Simulation summary

DD-r²SCAN run on baddeleyite (ZrO2), vacancy–Ge defect pair (Vac_O–Ge_Zr), in its lowest form at each charge (remark: not checked against measurements) finished: relaxation volume at charge -1, Fermi level at the top of the valence band = 5.2 Å³, V_rel (q = -1, E_F = CBM) = 4.9 Å³